| compound | space group | functional | maximum local moment m_max [μ_B] | Js [T] | energy of the lowest non-ferromagnetic order relative to the ferromagnetic state [meV per magnetic atom] |
|---|---|---|---|---|---|
| Mn₄HgTe₄ | I4/mmm, No. 139 | r2SCAN+rVV10 | 4.19 | 0.00 | -339 |